{"compound": "Cu2SnSe2S", "space_group": "Cmc2_1", "method": "r²SCAN with spin–orbit coupling", "remark": "The undoped crystal's own electrons and holes change the coefficient by 10 μV/K or more up to 10¹⁹ per cm³ at 300 K, up to 10²⁰ at 600 K and up to 10²⁰ at 900 K, and the second set's often at heavier doping and lower temperature too. Those values, of which some even have their sign reversed, hang on the gap, and on giving electrons and holes the same relaxation time. r2SCAN usually makes a gap too narrow. HSE06 gives these bands a gap of 0.43 eV", "undoped electrical conductivity over relaxation time at 300 K [×10¹⁸ per Ω m s]": 0.65, "undoped electrical conductivity over relaxation time at 600 K [×10¹⁸ per Ω m s]": 2.0, "undoped electrical conductivity over relaxation time at 900 K [×10¹⁸ per Ω m s]": 4.1}
{"compound": "Bi2SbSe3", "space_group": "P-3m1", "method": "r²SCAN+rVV10", "pressure coefficient dω/dp of the highest optical phonon [cm-1/GPa]": 0.2, "γ_i of the highest-frequency mode": 0.04, "smallest Gruneisen parameter of phonon modes at 50 cm-1 and above": 0.04, "B [GPa]": 30}